Computed values

formula, system, theory, H-H distance at the transition state (a bond that the reaction forms) [Å], Si-Se distance at the transition state (a bond that the reaction forms) [Å], Se-H distance at the transition state (a bond that the reaction breaks) [Å], Si-H distance at the transition state (a bond that the reaction breaks) [Å], lower bound on the transition state's imaginary frequency [cm-1]
α-cristobalite SiO2(101) with a single-silanol surface concentration of 4.9 × 10¹⁴ cm⁻², "reaction O-SiH3* + H2Se → O-SiH2(SeH)* + H2 (co-reactant's ligand exchange; following O-H* + SiH3(NiPr2) → O-SiH3* + HNiPr2; the grafted Si is bonded to one O of the surface), simulation cell of area 1.63 nm²", r2SCAN+rVV10, 0.88, 2.76, 2.03, 1.69, 609